NiAs-type ScTe in P63/mmc, B substituting for Te, 12.5% B | r²SCAN | cell length a: 4.101 Å | c lattice constant: 6.768 Å | ⟨dNN⟩ (dopant site, 6-fold coordination): 2.495 Å | change in average atomic volume: -4.120 %
c-boron arsenide, Ga-for-B substitution, 1 in 16 | r²SCAN | cell length a: 4.844 Å | ⟨dNN⟩ (dopant site, 4-fold coordination): 2.313 Å | change in average atomic volume: 3.630 %
scheelite-type zirconium germanate, P-for-Ge substitution, 1 in 10 | r²SCAN | cell length a: 4.877 Å | c lattice constant: 10.59 Å | ⟨dNN⟩ (dopant site, 4-fold coordination): 1.554 Å | change in average atomic volume: 0.127 %
NbVO5 in Pnma, Ru-for-Nb substitution, 1 in 4 | r²SCAN | cell length a: 11.83 Å | lattice parameter b: 5.523 Å | c lattice constant: 6.922 Å | ⟨dNN⟩ (dopant site, 6-fold coordination): 1.916 Å | change in average atomic volume: -2.041 %
Hg2SeTe in R3m, Ag-for-Hg substitution (next to 4 Te), 1 in 16 | r²SCAN | cell length a: 4.484 Å | c lattice constant: 44.30 Å | ⟨dNN⟩ (dopant site, 4-fold coordination): 2.731 Å | change in average atomic volume: -1.052 %
Pb3Hf2SnO9 in P3m1, Sb-for-Pb substitution (site 3 of 3), 1 in 9 | r²SCAN | cell length a: 5.842 Å | c lattice constant: 7.223 Å | ⟨dNN⟩ (dopant site, 3-fold coordination): 2.074 Å | change in average atomic volume: 0.319 %
Pd in Fm-3m | r²SCAN | cell length a: 3.914 Å | calculated density: 11.79 g/cm3 | mean nearest-neighbor separation: 2.767 Å | minimum distance between any two atoms: 2.767 Å; vs experiment: a = 3.88 Å, density = 12.02 g/cm³ (cubic, 293 K)
Fe6B2Si in Immm | GGA-PBEsol | cell length a: 6.580 Å | lattice parameter b: 6.778 Å | c lattice constant: 7.524 Å
La2Zn4SnGe3 in P-4m2 | r²SCAN | cell length a: 4.529 Å | c lattice constant: 10.13 Å
Sn2GeS3Se3 in P3m1, Br-for-S substitution (site 2 of 3), 1 in 12 | r2SCAN+D3(BJ) | cell length a: 3.679 Å | c lattice constant: 18.31 Å | ⟨dNN⟩ (dopant site, 3-fold coordination): 2.854 Å | change in average atomic volume: 1.059 %
Fe15Co in Pm-3m | GGA-PBEsol | cell length a: 5.581 Å
Y5Ge3O in P63/mcm, S-for-O substitution, 1 in 4 | r²SCAN | cell length a: 8.466 Å | c lattice constant: 6.395 Å | ⟨dNN⟩ (dopant site, 6-fold coordination): 2.699 Å | change in average atomic volume: 2.541 %
PtBr2I2 in P-1 | rVV10 | cell length a: 6.888 Å | lattice parameter b: 7.094 Å | c lattice constant: 7.117 Å
Au4Hf2ZrSn4 in Fmm2 | r²SCAN | cell length a: 9.112 Å | lattice parameter b: 9.113 Å | c lattice constant: 12.77 Å
ScTi2Ru3 in P4/mmm | r²SCAN | cell length a: 3.096 Å | c lattice constant: 9.400 Å
Fr2PdBr6 in Fm-3m, Co-for-Pd substitution, 1 in 4 | r²SCAN | cell length a: 10.91 Å | ⟨dNN⟩ (dopant site, 6-fold coordination): 2.413 Å | change in average atomic volume: -0.681 %